{"formula": "excess bromine atom in a-Ta36Si14N50", "case": "in one cell, at the highest saddle of the easiest endless path, with nearby atoms Si 2.30, Ta 2.48, N 2.53, Ta 2.60, N 2.63, Ta 2.70, Ta 3.01 Å away, without zero-point energy", "xc": "r²SCAN", "remark": "not checked against measurements; a most stable site has a host atom moved to another place, and a lower one may have been missed; for H in metallic glasses such barriers are mostly above the measured ones; a learned potential made the glass", "activation energy of diffusion [eV]": 4.67}